First-principles data

Q: What does DFT (r2SCAN) give for ScNi4Al3 (space group R-3m)?
A: The total magnetic moment per atom is 0.0 μ_B/atom.

Q: What does DFT (r2SCAN) give for HfMn3N5Sr (space group Cmcm)?
A: The total magnetic moment per atom is 0.0 μ_B/atom.

Task: estimate the DFT (r2SCAN) result for CoPb (space group P4/nmm) (remark: the magnetic order is undecided).
Answer: total magnetic moment per atom 0.9 μ_B/atom

Task: estimate the r²SCAN+rVV10 result for Pt3GeSe5 (space group Cm).
Answer: total magnetic moment per atom 0.0 μ_B/atom

Task: estimate the r²SCAN+rVV10 result for InTe (space group Pnnm).
Answer: total magnetic moment per atom 0.0 μ_B/atom

Task: estimate the r²SCAN+U result for TaWO5 (space group P21/c).
Answer: total magnetic moment per atom 0.0 μ_B/atom

Q: What does DFT (r2SCAN) give for Hf2Mn4Zn3C3 (space group Cmcm)?
A: The total magnetic moment per atom is 0.0 μ_B/atom.

Q: What does r²SCAN+rVV10 give for BeGeLi2O4 (space group C2221)?
A: The total magnetic moment per atom is 0.0 μ_B/atom.

Task: estimate the DFT (r2SCAN) result for Fe3Ga5O12 (space group R3) (remark: the magnetic order is undecided).
Answer: total magnetic moment per atom 0.2 μ_B/atom

Q: What does r²SCAN+rVV10 give for La2Te5V (space group Pbam)?
A: The total magnetic moment per atom is 0.0 μ_B/atom.

Task: estimate the DFT (r2SCAN) result for scottyite (BaCu2O7Si2).
Answer: total magnetic moment per atom 0.0 μ_B/atom

Q: What does DFT (r2SCAN) give for ordered Sc0.6In0.4N (space group R-3m)?
A: The total magnetic moment per atom is 0.0 μ_B/atom.

Q: What does r²SCAN+rVV10 give for RuNb2O7 (space group P21212)?
A: The total magnetic moment per atom is 0.0 μ_B/atom.

Task: estimate the r²SCAN+U result for SrLaFe3O7 (space group Cmm2).
Answer: total magnetic moment per atom 0.0 μ_B/atom

Task: estimate the r²SCANh result for AuI (space group P42/ncm).
Answer: total magnetic moment per atom 0.0 μ_B/atom

Q: What does r²SCANh give for Ta3N5 (space group Cmcm)?
A: The total magnetic moment per atom is 0.0 μ_B/atom.

Task: estimate the DFT (r2SCAN) result for HfO6Th2 (space group P21/c).
Answer: total magnetic moment per atom 0.0 μ_B/atom

Q: What does DFT (r2SCAN) give for O6SSr3 (space group C2/m)?
A: The total magnetic moment per atom is 0.0 μ_B/atom.

Q: What does DFT (r2SCAN) give for C3CaPd5 (space group P3) (remark: the magnetic order is undecided)?
A: The total magnetic moment per atom is 0.0 μ_B/atom.

Q: What does DFT (r2SCAN) give for Ti4Mn4Al (space group R-3) (remark: the magnetic order is undecided)?
A: The total magnetic moment per atom is 0.6 μ_B/atom.

Task: estimate the DFT (r2SCAN) result for Be3In2O4 (space group P-4m2).
Answer: total magnetic moment per atom 0.0 μ_B/atom

Task: estimate the DFT (r2SCAN) result for NbS (space group Pnma).
Answer: total magnetic moment per atom 0.0 μ_B/atom

Q: What does DFT (r2SCAN) give for Ge5Nb (space group P-1)?
A: The total magnetic moment per atom is 0.0 μ_B/atom.

Q: What does r²SCAN+rVV10 give for MoN2Sn (space group P63/mmc)?
A: The total magnetic moment per atom is 0.0 μ_B/atom.